First-principles data

Ge3SSeTe [Cm] by rev-vdW-DF2 (remark: doubtful: it includes the strain energy of another functional's geometry) => ΔHf -0.26 eV/atom
Ga2NP(100) slab [Pmn21], thickness t = 5.2 Å by PW91 (remark: doubtful: it includes the strain energy of another functional's geometry) => surface energy γ 0.80 J/m2